Calculated properties

## initially bare Si(100), with buckled dimers (p(2×2)), then modified (added HCl: 5.1 per nm²), recoil ejection of H from the surface, kick along the outward normal to the H atom, which has 1 H-Si bond to the surface and lies 0.81 Å below the highest atom, 1.18 nm² cell at 0 K
r²SCAN+rVV10 on r²SCAN geometries results
remark: the same calculation in r2SCAN missed its lab check on differences between elements' cohesive energies
frozen-atom removal energy (to take neutral H far away with every atom frozen): 3.61 eV